Crystal	Symmetry	System	Theory	Remark	Result
gas-phase protolysis Ti(N(CH3)2)2Cl2 + HCOOH → Ti(N(CH3)2)2(HCOO)Cl + HCl	-	-	transition-state theory with Eckart tunneling on PW6B95-D3(BJ)//ωB97X-D3(BJ)	the same calculation in ωB97M-V missed its lab check on rates; a lower saddle may exist	log10 k_HPL at 100 °C (k in cm³/molecule/s) -16.3; log10 k_HPL at 200 °C (k in cm³/molecule/s) -16.1; log10 k_HPL at 300 °C (k in cm³/molecule/s) -15.9; log10 k_HPL at 400 °C (k in cm³/molecule/s) -15.7
H_Ni substitutional defect 0.7 Å beneath the Ni-terminated (100) surface of δ-Ni2Si	-	b shortest, a intermediate, c longest axis, H at the side of the vacancy, vacancy formation counted	RPBE on rescaled rev-vdW-DF2 geometries	the same calculation in rev-vdW-DF2 missed its lab check on pure metals; the clean slab may be magnetic	substitution energy of H for Ni, H from gaseous ½ H2, Ni returned to ferromagnetic solid Ni 0.78 eV
beta-silicon nitride	P63/m	B on the Si site adjacent to a N-site vacancy (BSi–VN), at the N site with 3 Si neighbors (average distance 1.73 Å), spin moment 1 μB in the -1 charge state and 0 μB in the -2 charge state	HISS	one charge is never the lowest (negative U); the pair isn't bound at some charges; such values missed their lab check	vertical photoionization energy for electron emission from charge state -2 3.68 eV; E_em for hole capture at q = -2 (vertical, if radiative) 2.95 eV
4H-silicon carbide	-	F on the C site adjacent to Ga on the Si site (FC–GaSi), 4H, q = 0, Si site with 4 C at 1.89–1.90 Å and C site with 4 Si at 1.89 Å	r²SCAN	-	C Bader charge (mean of 2 atoms, 2.2 Å from defect centre) -2.52 e; net atomic charge from Bader analysis for one Si atom 2.6 Å from the center of the defect 2.89 e; net atomic charge from Bader analysis for one C atom 2.7 Å from the center of the defect -2.50 e; Si Bader charge (mean of 2 atoms, 2.7 Å from defect centre) 2.08 e; net atomic charge from Bader analysis for one Si atom 2.9 Å from the center of the defect 2.79 e; C Bader charge (mean of 2 atoms, 3.1 Å from defect centre) -2.79 e
α-AlF3(01-12) at its sixfold site	-	reaction Al* + 3 F* + 3 HNMe2(g) → Al vacancy + Al(NMe2)3(g) + 3 HF(g) at a top Al atom (originally bonded to 6 F), 1.92 nm² cell	HSE06-D3(BJ)//r2SCAN+rVV10	r2SCAN+rVV10 missed its lab check on which materials etch	ΔE_overall per atom removed 8.28 eV
HfCl4(g) + 3/2 Si2H6(g) → HfSi(s) + 2 SiCl2(g) + 9/2 H2(g)	-	-	rev-vdW-DF2	this method missed its lab check, putting depositions too far uphill	ZPE-uncorrected reaction energy (electronic energies only) 3.17 eV; free energy of reaction, ΔG_r, at 200 °C and a partial pressure of 1 bar for each gas 0.72 eV; free energy of reaction, ΔG_r, at 300 °C and a partial pressure of 1 bar for each gas 0.27 eV; free energy of reaction, ΔG_r, at 400 °C and a partial pressure of 1 bar for each gas -0.19 eV
trimethyl indium adsorbed on the bare (110) facet of InAs	-	coverage 0.64 per nm², reacted: split into InC2H6 (on As) and CH3 (on In), 1 In-C bond opened	r2SCAN+rVV10	this method missed its lab check; other products may be lower	reactive chemisorption energy, gas-phase reference (negative = exothermic) -1.51 eV
alpha-phase Al2O3 with a clean exposed (1-102) plane	-	ordered monolayer of the thiol C10H5F17S (R-SH → RS* + H*, R = 1H,1H,2H,2H-perfluorodecyl, H* on a surface anion)	rev-vdW-DF2	this kind of calculation missed its lab check	SAM packing density with the lowest energy per adsorbate (2.05 vs 2.74 vs 3.08) 2.05 molecules/nm²
H interstitial near where Al2SiO5 meets the (0001) face of GaN	-	2.8 Å into a-Al2SiO5 from interface 2, N-face GaN(000-1)/a-Al2SiO5, bonded to 1 O for q = +1, to 1 Al for q = -1, E_F = VBM of GaN, relative to H2 molecules	HSE06	one site in one model; not converged with the cell's size; not checked against measurements	formation energy of the defect with charge q = -1 3.90 eV
alpha-gallium nitride	-	Al on the Ga site adjacent to Ca on the Ga site (AlGa–CaGa), charge -1, atom: N with 1 Al at 1.83 Å, 2 Ga at 1.89 to 1.90 Å and 1 Ca at 2.23 Å, 1.8 Å from the defect	PBEsol ΔSCF on r2SCAN geometries	such values missed their lab check	N 1s binding energy shift with respect to the pristine bulk -1.39 eV
Ti2AlN	P63/mmc	F at an interstitial site (F_{i}), energetically preferred site, F with 3 Al and 2 Ti neighbors, referenced to F2 gas	RPBE on rescaled r2SCAN geometries	not checked against measurements	solution energy E_sol excluding zero-point energy -2.03 eV; impurity solution energy after r2SCAN zero-point correction -2.02 eV
gas-phase oxidative addition Pt(acac)2 + CH3OH → PtH(CH3O)(acac)2	-	acac: acetylacetonate	ωB97X-D3(BJ)	-	entropy of activation at 298 K with respect to the free reactants (singlet channel, 1 bar standard state) -150.1 J/(mol K); ZPE contribution to ΔH‡ relative to the separated reactants on the singlet surface -8.3 kJ/mol
H2O adsorbed on Rh(111) precovered with 11.9 F per nm²	-	1.01 nm² cell	r2SCAN+rVV10//rev-vdW-DF2	the same calculation in rev-vdW-DF2 missed its lab check on clean surfaces; the slab's lower magnetic state isn't used	E_ad (negative = bound) -1.69 eV; coverage-induced change in adsorption energy from the clean surface (positive if weaker) -1.05 eV
interstitial C near the interface of SiO2 with the polar 4H-SiC faces, (0001) and (000-1)	-	4.5 Å inside the a-SiO2 layer, measured from interface 2 with the C-face (000-1) of 4H-SiC, charge +2: bonded to 1 O + 1 Si, charge -2: bonded to 1 O + 2 Si	HSE06	one site in one model; includes a wider rearrangement of the stack; this method missed its lab check	optical transition level for charge +1 → 0 above E_V of 4H-SiC 1.61 eV; Franck-Condon relaxation energy in charge state 0 after the vertical transition from +1 1.14 eV; ΔQ = (Σ m_i ΔR_i²)^½ between charge states +1 and 0 1.5 amu^½ Å
reaction SiH2I2* → SiHI2* + H* on Si-terminated CoSi2(111) precovered with 3.4 acac per nm²	-	1.49 nm² cell, acac: acetylacetonate	RPBE//rev-vdW-DF2	the surface itself rearranges; the layer rearranges into a lower form than its reference; the layer has a lower arrangement that the search missed; counts from the reactant's rearranged layer; the top may be too high, as its layer is in a higher form than the reactant's; the reactant is unbound in this method, so this means little	reaction barrier measured from the adsorbed reactant 2.22 eV
Si0.5Ge0.5(100) 2×1 with a single F bonded to each dimer atom	-	etch step F2(g) → F (on a further Si and a further Ge) + F (on the site's own Ge), with the surface's Si-Ge parted (the first reaction of F2 near the Ge-Ge back bond of (*Ge)GeF3; once the site has reacted with 2 F2), 1.22 nm² surface cell	HSE06-D3(BJ)//r2SCAN+rVV10	r2SCAN+rVV10 missed its lab check on barriers; a lower path may exist; another bond may react more easily; one random arrangement of the alloy; the saddle may be that of another motion	energy barrier from the adsorbed state 0.07 eV; E_TS relative to the separated reactants 0.03 eV; activation barrier in the reverse direction 5.80 eV; effective activation energy E_a,eff (largest uphill climb from any state to a later one) 0.07 eV
tungsten (W)	Im-3m	kink in the [1-11]-directed step bounding the (110) terrace, averaged over tungsten atoms having 10 neighbors within a 3.28 Å radius, from high-index (15 10 -3) without reconstruction, 10.0 Å between kinks, terraces of width 8.8 Å	PBEsol	-	outward displacement from the bulk position normal to the vicinal surface -0.07 Å; mean bond strain with respect to the bulk crystal -1.3 %; ε_d − E_F (occupied states only) -2.46 eV
gas-phase addition reaction of RuO4 with GeH4 giving RuO2(GeH3O)(OH)	-	-	ωB97X-D3(BJ)	-	entropy of activation at 298 K with respect to the free reactants (singlet channel, 1 bar standard state) -123.7 J/(mol K); ZPE contribution to ΔH‡ relative to the separated reactants on the singlet surface 0.5 kJ/mol
wurtzite ZnO(10-10) fluorinated to 11.9 F/nm²	-	Cl atom (in BCl2; bonded to B; one of 2 alike) of reacted BCl3 (split into BCl2 (on O) and Cl (on Zn)), 0.75 nm⁻² coverage	r2SCAN+rVV10	the surface is metastable, as it has a lower form; other products may be lower	bonded Cl–B distance 1.75 Å; height along the surface normal, measured from the adsorbate-free slab's topmost heavy atom 0.7 Å
Ga–As oxidation by H2O2(aq) in GaAs modeled as the Ga(OH)2(H2O)-AsH2 cluster	-	1 additional explicit water molecule(s), etchant 1 mol/L, stepwise oxidation	ωB97M-V/SMD//B3LYP-D4	this method missed its lab check; probably too high, as this functional overestimates saddles with a long O-O bond; includes the metal's uptake of water; the metal may hold too few waters	Gibbs free energy of TS3 relative to separated reactants, As-O formation with Ga-As and O-O cleavage and H transfer, at 25 °C 115.9 kJ/mol
GeSe2 glass	-	reaction Se-Se + H2S → Se-SH + H-Se of one molecule with one Se-Se bond, at one 2.34 Å bond picked for a low transition state and for a low product, with the attacked Se bonded to 1 Se and 1 Ge, and the leaving Se to 1 Se and 1 Ge at an angle of 101° to the bond	transition-state theory on r2SCAN+rVV10	not checked against measurements; a learned potential made the glass; other bonds change too; a higher saddle may lie on the way; counted from a lower form of the glass; no tunnelling or back reaction	decadic logarithm of the rate in s⁻¹, normalised per bond, with the dissolved molecules in equilibrium with 1 bar of gas at 400 °C -1.2; decadic logarithm of the rate in s⁻¹, normalised per bond, with the dissolved molecules in equilibrium with 1 bar of gas at 900 °C 1.4
GaAs (F-43m) with Hg replacing 1.56% of the Ga atoms (3.4×10²⁰ cm⁻³)	-	neutral dopants arranged periodically, fixed undoped r2SCAN cell, without spin-orbit interaction	r²SCAN	the same calculation in HSE06 missed its lab check	calculated change in E_g with doping (host-like valence edge to host-like conduction edge) -0.082 eV
SiH3-GeH3 + OH⁻ + N(CH3)4⁺ reaction (aqueous, Si-Ge cleavage, SiGe cluster model)	-	associative reaction path, 1 M etchant as a preformed complex, 3 added explicit waters	LC-ωPBE-D3(BJ)/SMD//B3LYP-D4	this method missed its lab check; no saddle was found, so a constrained structure stands in for it; in ωB97M-V/SMD it lies below a neighboring minimum, so is no barrier from that side	ΔG of TS2 vs. separated reactants (Si–Ge cleavage, 25 °C) 37.7 kJ/mol
Ga-Zn-O in the amorphous phase (Ga:Zn at. ratio 1:2)	-	O atom (bonded to 2 Ga and 1 Zn; 3.08 Å from the defect) at an O vacancy (charge 0; the missing O was bonded to 1 Ga and 2 Zn; nearest metals Ga at 1.5 Å, Zn at 1.5 Å, Zn at 2.1 Å, Ga at 3.2 Å and Zn at 3.4 Å)	HSE06 on r2SCAN geometries	such values missed their lab check; a learned potential made the glass	¹⁷O NMR quadrupolar coupling parameter C_Q 5.73 MHz
the second transition state in the aqueous oxidation of the Ga-N bond of GaCl2(H2O)-NH2 (a cluster model of GaN) by Br2	-	3 further explicit waters, etchant at 1 mol/L, multistep oxidation; at this point: Br-Br breaks	ωB97M-V/SMD//B3LYP-D4	the vibrations don't confirm a saddle	Ga–N(leaving group) Wiberg bond index 0.47; IAO net charge q(Ga) of the central atom 1.05 e; q_IAO(leaving N) -0.70 e
MgZnO2 (Pmc21) with W on 12.5% of the Zn sites (2.6×10²¹ cm⁻³)	-	ordered alloy, periodic array of neutral dopants, at the undoped r2SCAN lattice, second-lowest competing form, site symmetry 1	r²SCAN	not checked against measurements	energy relative to the preferred form with site symmetry m 0.34 eV; average W nearest-neighbor distance 2.014 Å; shortest bond length around W 1.815 Å; longest W nearest-neighbor bond length 2.133 Å; W off-center displacement 0.43 Å; total magnetization per dopant atom 2 μ_B
non-polar orthorhombic (Pbcn) HfO2 with N on 1.56% of the anion sites and H on 1.56% of the anion sites	-	no applied stress or strain, modeled with a Hf32O62NH cell	r²SCAN	not checked against measurements	smallest pseudocubic lattice constant 4.910 Å; intermediate pseudocubic lattice parameter 5.224 Å; longest edge of the pseudocubic cell 5.737 Å
O2 interstitial in amorphous Ga-Zn oxide with a cation ratio of Ga:Zn = 2:1	-	averaged over sites adjacent to voids, E_F at the CBM, relative to O2 gas	r²SCAN	a learned potential made the glass; not checked against measurements, and a related check on crystals missed; without dispersion	formation energy at charge 0 0.31 eV; formation energy at charge -1 -0.41 eV; formation energy at charge -2 -1.04 eV
germanium-I	-	substitutional S adjacent to substitutional Sb (SGe–SbGe), at the measured lattice, charge +1, atom: Ge with 1 S at 2.39 Å and 3 Ge at 2.44 to 2.47 Å, 2.4 Å from the defect	r2SCAN ΔSCF	such values missed their lab check; one k-point can split like atoms by about 0.3 eV	initial-state contribution to the Ge 2p core-level shift relative to the perfect crystal 0.70 eV
H loss from adsorbed CH3CH2I to give CH2CH2I* and H* on Ir(111) after preadsorption of 1.9 C5H5 per nm²	-	surface cell area 1.61 nm²	optB88-vdW//rev-vdW-DF2	the same calculation in rev-vdW-DF2 missed its lab check on clean surfaces' barriers; the layer has a lower arrangement that the search missed; any barrier to entering the layer is left out; further bonds break past the saddle	apparent activation energy relative to the gas-phase reactant -0.65 eV
amorphous InGaZnO4 with 6.9 OH per nm²	-	band of the Ga-O stretch of O bonded to Ga and Si (mixed with the Si-O stretch of O bonded to Ga and Si; 2 modes per cell) at the reacting site after the step O-H* + O-SiH3* → (O)2SiH2* + H2 (earlier: SiH3(NiPr2) binds at O-H and loses NiPr2 as HNiPr2), 1.2 nm² cell	PBEsol	such values missed their lab check in r2SCAN+rVV10; one small patch, and a learned potential made the glass; the product may have lower forms	intensity-weighted mean harmonic frequency 535 cm^-1
baddeleyite (zirconia)	-	Sn on the Zr site (SnZr), net spin moment: 0 μB for charge 0, 1 μB for charge -1	HISS	one charge is never the lowest (negative U); from an extrapolated curve; such values missed their lab check	ΔE_rel at q = -1, initial geometry q = 0 1.09 eV; Huang–Rhys S of the final charge state -1 after a vertical transition at the geometry of charge state 0 23